First-principles data

Crystal  System  Functional  Remark  Ti 2p3/2 binding energy (referenced to the Fermi level, calibrated to one measured line) [eV]
bare TiN(100)  surface Ti atom (bonded to 5 N, and to S of the adsorbate; level with the adsorbate-free surface's top heavy atom; one of 2 alike) beside the adsorbed product of the step H2S → SH* + H* (H2S dissociates at a bond to H), coverage 0.86 per nm²  PBEsol ΔSCF on r2SCAN+rVV10 geometries  its lab check passed, but had no case like this; its calibration, in a metal, may not carry over; the product may have lower forms  454.99